Computed values

Sc4AuC2As [P-6m2]
functional: DFT (r2SCAN)
average interband dielectric loss factor ε″ over the 800–2500 nm band: 11

SnY₆P₂Se₃ [C2/m]
functional: DFT (r2SCAN)
average interband dielectric loss factor ε″ over the 800–2500 nm band: 7.0

Sr2MgPd3Sb4 [P-4m2]
functional: DFT (r2SCAN)
average interband dielectric loss factor ε″ over the 800–2500 nm band: 25

Zn₃Zr₂Y₃ [Immm]
functional: DFT (r2SCAN)
average interband dielectric loss factor ε″ over the 800–2500 nm band: 32

Sn₃InNb₁₀Ta₂ [Pmmm]
functional: DFT (r2SCAN)
average interband dielectric loss factor ε″ over the 800–2500 nm band: 42

Ni₂TiZr [R3̄m]
functional: DFT (r2SCAN)
average interband dielectric loss factor ε″ over the 800–2500 nm band: 41

PtScSi [P6̄2m]
functional: DFT (r2SCAN)
average interband dielectric loss factor ε″ over the 800–2500 nm band: 17

Sn₃NiLa₃Ge₂ [P6̄2m]
functional: DFT (r2SCAN)
average interband dielectric loss factor ε″ over the 800–2500 nm band: 38

Au₇Cu₅Mg [Imm2]
functional: DFT (r2SCAN)
average interband dielectric loss factor ε″ over the 800–2500 nm band: 38

In₅CoSm [P4/mmm]
functional: DFT (r2SCAN)
average interband dielectric loss factor ε″ over the 800–2500 nm band: 30

La₈As₃NTe₄ [R3̄m]
functional: r2SCAN+rVV10
average interband dielectric loss factor ε″ over the 800–2500 nm band: 9.0

InAu₅Si [P4/mmm]
functional: DFT (r2SCAN)
average interband dielectric loss factor ε″ over the 800–2500 nm band: 25